{"compound": "KCl (100)/BaZrO3 (100) stack", "method": "r2SCAN+rVV10", "work per unit area to separate the interface into two free surfaces [J m-2]": 1.20, "shortest nearest-neighbour distance across the interface [angstrom]": 2.68, "interface dipole [eV]": 0.00753}